{"compound": "ruthenium substituted for silicon at the coherent interface between C54-phase TiSi2(001) and oxygen-terminated alpha-quartz SiO2(0001)", "system": "substituting on the most open Si site, one solute atom per 0.59 nm², matched at 1:1 surface cells, rotated by 0.1°, SiO2 strained by -2.9% and -3.4%, with a the shortest axis and c the longest", "method": "r2SCAN", "remark": "not checked against measurements; an idealized interface, with no sites tried inside the SiO2", "solute segregation energy, referenced to a substitutional site in bulk TiSi2 (negative values favour segregation) [eV]": -1.22}
{"compound": "P substituting for Ti at the (101) twin boundary in C54 TiSi2", "system": "one solute atom per 0.80 nm², with a the shortest axis and c the longest", "method": "r2SCAN", "remark": "not checked against measurements", "impurity segregation energy at the most favourable site with respect to a substitutional lattice site in bulk TiSi2 (negative = exothermic) [eV]": -0.56}
{"compound": "C54 TiSi2(001)/bcc Ta(110) coincidence interface with Al at a substitutional Si site", "system": "substituting for Si 3.4 Å from the interface plane, one solute atom per 1.18 nm², matched at 6:15 surface cells, rotated by 10.7°, Ta strained by 1.6% and 0.2%, with a the shortest axis and c the longest", "method": "r2SCAN", "remark": "not checked against measurements; an idealized interface, with no sites tried inside the Ta", "solute segregation energy, referenced to a substitutional site in bulk TiSi2 (negative values favour segregation) [eV]": -0.24}
{"compound": "chlorine substituted on a Si site at the CSL interface between C54-type TiSi2(001) and N-terminated TiN(111)", "system": "1 solute per 1.38 nm², 7:19 surface-cell coincidence, twist 4.2°, TiN strain -3.1% and -3.6%, axes set so that a < b < c", "method": "r2SCAN", "remark": "not checked against measurements; an idealized interface, with no sites tried inside the TiN; may depend strongly on the coverage", "impurity segregation energy at the most favourable site with respect to a substitutional lattice site in bulk TiSi2 (negative = exothermic) [eV]": -1.96}